formula, space group, functional, calculated gap between filled and empty levels [eV]
SnGe8Si3, "P3m1, #156", HSE06, 0.157